Computed values

When the (20$\bar{1}$) surface plane of monoclinic Si$_3$SbAs$_2$ in C2/m, monoclinic is calculated with r2SCAN+D4, the ionization potential is 5.25 eV.

We ran r2SCAN+rVV10 on the (0001) surface of Tl2CaS4 in R-3m and found that its ionization potential is 6.19 eV.